Simulation summary

Calculations on V_O near the m-HfO₂(001)/a-SiO₂ interface (2-coordinated site (all Si) in amorphous SiO₂, 2.0 Å away from interface 1) with TASK (remark: one site in one model; shallow levels aren't counted; a nearby site is lower; a lower state of another sort isn't counted) yield a stable charge state (E_F at VBM of monoclinic HfO₂) of 2 e and a lowest-formation-energy charge state for E_F at the conduction band edge of m-HfO₂ of 0.00 e.